Calculated properties

VASP (PBEsol, Makov-Payne) gives three-coordinated O vacancy next to the Al dopant in the polar phase of HfO2 (Δμ(O) = −3.9 eV) a first-electron lattice relaxation energy E_rel of 1.03 eV, a defect correlation energy U of 0.172 eV and a binding energy of 1.19 eV.